Q: What does PBE give for ordered Si$_{0.5}$Ge$_{0.25}$Sn$_{0.25}$ (R3m) ([0001] axis strained uniaxially by +0.5%)?
A: The unit-cell edge length a is 4.110 Å, the length of lattice vector c is 20.45 Å, the D$_{calc}$ is 4.121 g/cc, the mean distance to the closest neighbouring atom is 2.479 Å, the minimum first-shell coordination distance d$_{min}$ of Ge is 2.423 Å and the distance from Ge to its farthest first-shell neighbor is 2.595 Å.

Task: estimate the HSEsol result for ottemannite Sn2S3 (Pnma).
Answer: calculated lowest direct bandgap 1.136 eV